Simulation summary

the gas-phase reaction GeMe3(NEtMe) → GeMe3 + NEtMe | PBE0-D3(BJ) | d_reactant(Ge-N), leaving ligand: 1.849 angstrom | Σ(Wiberg-Mayer bond orders) to the leaving ligand: 0.84 | relaxed force constant of the bond that breaks: 307 N/m | atoms-in-molecules (AIM) charge on the leaving ligand in the reactant: -0.56 e | De (frozen fragment geometries): 321 kJ mol⁻¹
the gas-phase reaction GeH3(hmds) → GeH3 + hmds, hmds: bis(trimethylsilyl)amido | PBE0-D3(BJ) | d_reactant(Ge-N), leaving ligand: 1.846 angstrom | Σ(Wiberg-Mayer bond orders) to the leaving ligand: 0.87 | relaxed force constant of the bond that breaks: 324 N/m | atoms-in-molecules (AIM) charge on the leaving ligand in the reactant: -0.54 e | De (frozen fragment geometries): 381 kJ mol⁻¹
gas-phase reaction GeH3(NHMe) → GeH3 + NHMe | PBE0-D3(BJ) | d_reactant(Ge-N), leaving ligand: 1.834 angstrom | Σ(Wiberg-Mayer bond orders) to the leaving ligand: 0.91 | relaxed force constant of the bond that breaks: 323 N/m | atoms-in-molecules (AIM) charge on the leaving ligand in the reactant: -0.53 e | De (frozen fragment geometries): 328 kJ mol⁻¹
gas-phase reaction GeH2(NH3) → GeH2 + NH3 | PBE0-D3(BJ) | d_reactant(Ge-N), leaving ligand: 2.175 angstrom | Σ(Wiberg-Mayer bond orders) to the leaving ligand: 0.52 | relaxed force constant of the bond that breaks: 90 N/m | atoms-in-molecules (AIM) charge on the leaving ligand in the reactant: 0.13 e | De (frozen fragment geometries): 112 kJ mol⁻¹
gas-phase reaction GeH3(NH2) → GeH3 + NH2 | PBE0-D3(BJ) | d_reactant(Ge-N), leaving ligand: 1.839 angstrom | Σ(Wiberg-Mayer bond orders) to the leaving ligand: 0.92 | relaxed force constant of the bond that breaks: 316 N/m | atoms-in-molecules (AIM) charge on the leaving ligand in the reactant: -0.53 e | De (frozen fragment geometries): 359 kJ mol⁻¹
gas-phase reaction GeMe3(NH2) → GeMe3 + NH2 | PBE0-D3(BJ) | d_reactant(Ge-N), leaving ligand: 1.850 angstrom | Σ(Wiberg-Mayer bond orders) to the leaving ligand: 0.88 | relaxed force constant of the bond that breaks: 302 N/m | atoms-in-molecules (AIM) charge on the leaving ligand in the reactant: -0.57 e | De (frozen fragment geometries): 377 kJ mol⁻¹
gas-phase reaction Ge(NMe2)2 → Ge(NMe2) + NMe2 | PBE0-D3(BJ) | d_reactant(Ge-N), leaving ligand: 1.842 angstrom | Σ(Wiberg-Mayer bond orders) to the leaving ligand: 1.06 | relaxed force constant of the bond that breaks: 324 N/m | atoms-in-molecules (AIM) charge on the leaving ligand in the reactant: -0.53 e | De (frozen fragment geometries): 291 kJ mol⁻¹
gas-phase reaction GeCl4(NH3) → GeCl4 + NH3 | PBE0-D3(BJ) | d_reactant(Ge-N), leaving ligand: 2.220 angstrom | Σ(Wiberg-Mayer bond orders) to the leaving ligand: 0.35 | relaxed force constant of the bond that breaks: 42 N/m | atoms-in-molecules (AIM) charge on the leaving ligand in the reactant: 0.14 e | De (frozen fragment geometries): 91 kJ mol⁻¹
gas-phase reaction GeH3(NHtBu) → GeH3 + NHtBu | PBE0-D3(BJ) | d_reactant(Ge-N), leaving ligand: 1.835 angstrom | Σ(Wiberg-Mayer bond orders) to the leaving ligand: 0.91 | relaxed force constant of the bond that breaks: 321 N/m | atoms-in-molecules (AIM) charge on the leaving ligand in the reactant: -0.52 e | De (frozen fragment geometries): 330 kJ mol⁻¹
gas-phase reaction Ge(NMe2)(OH)3 → Ge(OH)3 + NMe2 | PBE0-D3(BJ) | d_reactant(Ge-N), leaving ligand: 1.796 angstrom | Σ(Wiberg-Mayer bond orders) to the leaving ligand: 0.86 | relaxed force constant of the bond that breaks: 360 N/m | atoms-in-molecules (AIM) charge on the leaving ligand in the reactant: -0.50 e | De (frozen fragment geometries): 324 kJ mol⁻¹
gas-phase reaction GeMe3(NEt2) → GeMe3 + NEt2 | PBE0-D3(BJ) | d_reactant(Ge-N), leaving ligand: 1.843 angstrom | Σ(Wiberg-Mayer bond orders) to the leaving ligand: 0.84 | relaxed force constant of the bond that breaks: 310 N/m | atoms-in-molecules (AIM) charge on the leaving ligand in the reactant: -0.57 e | De (frozen fragment geometries): 324 kJ mol⁻¹